Calculated properties

Q: What does BEEF-vdW give for zinc incorporated on the platinum sublattice (ZnPt) in rhombohedral Sr2PtPd3 (space group R-3m) (1 out of 4)?
A: The N(E) within ~0.4 eV of EF is 0.436 states/eV per atom.

Task: estimate the optB88-vdW result for trigonal Ta2W2Mo3P7 (space group P3m1).
Answer: N(E) within ~0.4 eV of EF 0.352 states/eV per atom

Q: What does r2SCAN give for germanium incorporated on the gallium sublattice (GeGa) (12-fold site) in orthorhombic La3Ga3Al8 (space group Immm) (1 out of 9)?
A: The N(E) within ~0.4 eV of EF is 0.348 states/eV per atom.

Task: estimate the MVS result for NbSe4 (space group C2/c).
Answer: N(E) within ~0.4 eV of EF 0.235 states/eV per atom

Task: estimate the optPBE-vdW result for cadmium incorporated on the calcium sublattice (CdCa) (16-fold site) in monoclinic Ca3PdZn8 (space group C2/m) (1 out of 9).
Answer: N(E) within ~0.4 eV of EF 0.413 states/eV per atom

Task: estimate the PBEsol result for scandium incorporated on the vanadium sublattice (Sc_V) in spinel Mg2VO4 (1 out of 4).
Answer: N(E) within ~0.4 eV of EF 0.281 states/eV per atom, spin polarization near EF 85.80 %, total spin magnetic moment of the cell 2 μB and largest local magnetic moment (spin contribution) 0.686 μB

Task: estimate the PBEsol result for nickel incorporated on the iron sublattice (NiFe) in cubic MnZnFe4O8 (space group F-43m) (1 out of 8) (remark: doubtful).
Answer: N(E) within ~0.4 eV of EF 0.661 states/eV per atom, spin polarization near EF -83.09 %, total spin magnetic moment of the cell 16 μB and largest local magnetic moment (spin contribution) 3.588 μB

Q: What does TM give for tetragonal Ag2GaSnSe4 (space group I-4)?
A: The N(E) within ~0.4 eV of EF is 0.309 states/eV per atom.

Q: What does PBEsol give for a neutral oxygen interstitial (O_i) in trigonal NbWIrO9 (space group P3) (supercell size: 36 atoms)?
A: The N(E) within ~0.4 eV of EF is 0.332 states/eV per atom.

Q: What does PBEsol give for trigonal K3HfTa2O9 (space group P-3m1)?
A: The N(E) within ~0.4 eV of EF is 0.403 states/eV per atom.

Q: What does MS-PBEl give for triclinic Fe4Rh4Ni5 (space group P-1)?
A: The N(E) within ~0.4 eV of EF is 0.814 states/eV per atom, the spin polarization near EF is -19.60 % and the largest local magnetic moment (spin contribution) is 3.043 μB.

Q: What does r2SCAN give for platinum incorporated on the iridium sublattice (PtIr) in monoclinic MgIrP (space group P2_1/c) (25% Pt substitution)?
A: The N(E) within ~0.4 eV of EF is 0.233 states/eV per atom.

Task: estimate the r2SCAN result for a neutral Hf-on-Ti antisite in HfTiMo2N4 (space group C2/m) (32-atom cell).
Answer: N(E) within ~0.4 eV of EF 0.380 states/eV per atom

Q: What does HSE06 give for a neutral Ta vacancy in Zr3Ta2Ge3 (space group P63/mcm) (32-atom cell)?
A: The N(E) within ~0.4 eV of EF is 0.407 states/eV per atom.

Q: What does GAM give for zirconium incorporated on the yttrium sublattice (ZrY) (8-fold site) in tetragonal Y3Pd2Ga (space group P4/mmm) (1 out of 12)?
A: The N(E) within ~0.4 eV of EF is 0.760 states/eV per atom.

Q: What does LDA give for Cd3SnS4 (space group P4/mmm)?
A: The N(E) within ~0.4 eV of EF is 0.141 states/eV per atom.

Q: What does PBEsol give for a neutral nitrogen vacancy (VN) (site 2 of 3) in orthorhombic K2BaCuN6O12 (space group Fmmm) (supercell size: 44 atoms)?
A: The N(E) within ~0.4 eV of EF is 0.167 states/eV per atom, the spin polarization near EF is -26.09 %, the total spin magnetic moment of the cell is 2.993 μB and the largest local magnetic moment (spin contribution) is 0.481 μB.

Q: What does HSE06 give for neutral interstitial oxygen (O_i) in tetragonal CaMg14Zr (space group P4/mmm) (supercell size: 32 atoms)?
A: The N(E) within ~0.4 eV of EF is 0.465 states/eV per atom.

Task: estimate the optPBE-vdW result for zinc incorporated on the molybdenum sublattice (ZnMo) in A15 Mo3Ge (1 out of 24).
Answer: N(E) within ~0.4 eV of EF 0.553 states/eV per atom

Q: What does HSE06 give for lead incorporated on the aluminum sublattice (PbAl) in cubic Cu4Al (space group P2_13) (1 out of 8)?
A: The N(E) within ~0.4 eV of EF is 0.183 states/eV per atom.

Q: What does r²SCAN+SOC give for monoclinic Lu4AlGa3C4 (space group Cm)?
A: The N(E) within ~0.4 eV of EF is 0.114 states/eV per atom.

Task: estimate the rev-vdW-DF2 result for cubic YZrMo4 (space group F-43m).
Answer: N(E) within ~0.4 eV of EF 0.902 states/eV per atom

Task: estimate the HSE06 result for cubic Ru4Cu3O12 (space group Im-3).
Answer: N(E) within ~0.4 eV of EF 0.241 states/eV per atom

Task: estimate the HSE06 result for mercury incorporated on the indium sublattice (HgIn) in tetragonal AuAg2In (space group I-4m2) (1 out of 8).
Answer: N(E) within ~0.4 eV of EF 0.278 states/eV per atom

Task: estimate the r2SCAN result for phosphorus incorporated on the nitrogen sublattice (P_N) (next to 3 Hf and 3 V) in trigonal HfV3Ga2N2 (space group P3m1) (1 out of 8).
Answer: N(E) within ~0.4 eV of EF 0.621 states/eV per atom

Task: estimate the r²SCAN+rVV10 result for fluorine incorporated on the oxygen sublattice (FO) in rhombohedral Fe2O3 (ferric oxide) (space group R-3c) (16.7% F substitution).
Answer: N(E) within ~0.4 eV of EF 0.322 states/eV per atom, spin polarization near EF -98.42 % and largest local magnetic moment (spin contribution) 3.940 μB

Task: estimate the PBEsol result for cadmium incorporated on the indium sublattice (CdIn) in tetragonal Mg6LaIn2 (space group P4/mmm) (1 out of 8).
Answer: N(E) within ~0.4 eV of EF 0.433 states/eV per atom

Q: What does PBEsol give for RuCu8 (space group I4/mmm)?
A: The N(E) within ~0.4 eV of EF is 0.719 states/eV per atom, the Voigt–Reuss–Hill shear modulus is 54.41 GPa, the polycrystalline Young's modulus (Hill) is 148.5 GPa, the elastic stiffness constant C11 is 285.8 GPa, the elastic stiffness constant C12 is 96.96 GPa and the elastic stiffness constant C13 is 165.6 GPa.

Q: What does vdW-DF-cx give for orthorhombic Ru2Ag3AuO10 (space group Pmm2)?
A: The N(E) within ~0.4 eV of EF is 0.316 states/eV per atom, the spin polarization near EF is -6.39 % and the largest local magnetic moment (spin contribution) is 0.157 μB.

Task: estimate the OFR2 result for orthorhombic Mg2Pd8Zn (space group Cmmm).
Answer: N(E) within ~0.4 eV of EF 0.742 states/eV per atom

Task: estimate the SG4 result for aluminum incorporated on the gallium sublattice (AlGa) in rhombohedral Sc4Rh2PtGa (space group R-3m) (1 out of 4).
Answer: N(E) within ~0.4 eV of EF 0.578 states/eV per atom

Task: estimate the HSE06 result for lutetium incorporated on the yttrium sublattice (LuY) (next to 3 S and 3 Se) in rhombohedral Y8CSe3S4 (space group R-3m) (1 out of 16).
Answer: N(E) within ~0.4 eV of EF 0.292 states/eV per atom